First-principles data

HSE run on ordered CdSe0.5Te0.5 in P-4m2 finished: computed bandgap = 1.3 eV